Calculated properties

[PBEsol] hexagonal Zr2V3Pt [No. 194], (10-10)-oriented surface, film thickness 4.4 Å: calculated band gap = 0.0 eV
[HSE06] tetragonal Sc4HfRu [No. 123], (110)-oriented surface, film thickness 9.0 Å: calculated band gap = 0.0 eV
[HSE12] monoclinic La3Ni4Si2 [No. 12], (010)-oriented surface, film thickness 4.0 Å: calculated band gap = 0.0 eV
[HSE06] hexagonal YCuPb [No. 186], (10-10)-oriented surface, film thickness 7.9 Å: calculated band gap = 0.0 eV
[r2SCAN+SOC] tetragonal YScAgCu [No. 99], (110)-oriented surface, film thickness 9.5 Å: calculated band gap = 0.0 eV
[HSE06] W2CoNi [C2/m], (010) surface, 4.2 Å film: calculated band gap = 0.0 eV
[HSE06] tetragonal MoGaO4 [No. 109], (110)-oriented surface, film thickness 9.2 Å (remark: doubtful): calculated band gap = 0.3 eV
[HSE06] tetragonal BaIrPdIn2 [No. 129]: calculated band gap = 0.0 eV
[HSE12] monoclinic Cu2HgGeTeS3 [No. 8]: calculated band gap = 1.2 eV
[B3LYP] monoclinic ordered Na0.5Li0.5N3 [No. 10]: calculated band gap = 5.5 eV
[PBEsol] monoclinic Ca2O2Cl3 [No. 12], (010)-oriented surface, film thickness 6.0 Å: calculated band gap = 0.0 eV
[rVV10] cubic ZrAgPdSn [No. 216]: calculated band gap = 0.0 eV
[HSE06] rhombohedral W7Co6 [No. 166], (10-11)-oriented surface, film thickness 12.2 Å: calculated band gap = 0.0 eV
[optB88-vdW] tetragonal SrAl6 [No. 123]: calculated band gap = 0.0 eV
[B1WC] monoclinic YInSe2S [No. 8]: calculated band gap = 1.3 eV
[HSE06@PBE] rutile HfO2 [P42/mnm], (001) surface, 9.6 Å film: calculated band gap = 5.5 eV [expt.: bulk HfO2 (phase not stated): band gap 5.8 eV (approximate value)]
[MS-B86bl] orthorhombic PbFe2HfO6 [No. 31] (remark: not the ground state): calculated band gap = 0.3 eV
[r²SCAN] Mg4IrPtSi2 [P-6m2], (11-20) surface, 8.4 Å film: calculated band gap = 0.0 eV
[HISS] RbGdO2 [R-3m], (11-20) surface, 5.3 Å film: calculated band gap = 3.0 eV
[HSE06] ZrPd2In, (110) film, about 7 Å thick, with Pb for the outermost In: calculated band gap = 0.0 eV
[PBEsol] tetragonal LaRhAsF [No. 129], (100)-oriented surface, film thickness 12.0 Å: calculated band gap = 0.0 eV
[r²SCAN] SrO, slab cut parallel to the (10-11) plane, thickness of about 15 Å, with substitution of the outermost O by Se: calculated band gap = 1.2 eV
[r²SCAN] VO [P4/nmm], (001) surface, 4.5 Å film: calculated band gap = 0.0 eV
[HSE12] hexagonal TiTaAl [No. 194], (10-10)-oriented surface, film thickness 3.9 Å: calculated band gap = 0.0 eV
[HSEsol] rhombohedral BaPdAg2In4 [No. 166], (10-10)-oriented surface, film thickness 5.4 Å: calculated band gap = 0.0 eV
[r2SCAN+SOC] rhombohedral CuIrS2 [No. 166], (11-20)-oriented surface, film thickness 14.3 Å: calculated band gap = 0.4 eV
[mBEEF] tetragonal TiRh2Al [No. 139]: calculated band gap = 0.0 eV
[r²SCAN] tetragonal V2Co2Au [No. 127], (100)-oriented surface, film thickness 10.2 Å: calculated band gap = 0.0 eV
[HSE06] PbZrF6, (110) film, about 9 Å thick, with Cl for the outermost F: calculated band gap = 5.5 eV
[PBEsol] tetragonal Ti4Ta2CoNi [No. 123]: calculated band gap = 0.0 eV
[HISS] MgCdS2 [R3m], (11-20) surface, 6.1 Å film: calculated band gap = 3.8 eV
[HSE12] monoclinic Cu2HgSnSe3S [No. 8]: calculated band gap = 0.7 eV